DFT results

Within r2SCAN+rVV10//rev-vdW-DF2, Ti(CH3CH(CH2)O)(CH3CH(CH3)O)3 adsorbed on Si/Ti-terminated C54-TiSi2(131) (axes a < b < c) (remark: the same calculation in rev-vdW-DF2 missed its lab check) is found to have a formation energy (against Ti(s), CH4(g), H2O(g) and H2(g)) of 1.47 eV.

Within DFT (r2SCAN), vacancy-assisted Au migration in ZrSi2 [Cmcm, no. 63] (on Si's site, paired with a vacancy of Si, axes c < a < b, rich limits set by the pure elements or spontaneous vacancies, ignoring other compounds) (remark: this method missed its lab check; diffusion in real samples may be far faster) is found to have an activation energy of diffusion with equilibrium vacancies (Zr-rich) of 1.64 eV and an activation energy of diffusion with equilibrium vacancies (Si-rich) of 2.43 eV.